Computed values

* LaNiGe2Sn (I4mm): HSE06 hybrid DFT density of states within about 0.2 eV of the Fermi energy 0.209 states/eV per atom
* Zr3In (Pm-3n): HSE06 hybrid DFT calculated electronic band gap 0.00 eV
* BeCdSe2 (Cm), at p = 1 GPa: HSE06 hybrid DFT calculated minimum direct band gap 2.522 eV
* Ca2Rh3Sb (R-3m), at the lattice parameters of Ca2Rh3As: r2SCAN meta-GGA c-axis resistivity scaling figure of merit (ρ0λ) 14.18 10⁻¹⁶ Ω m²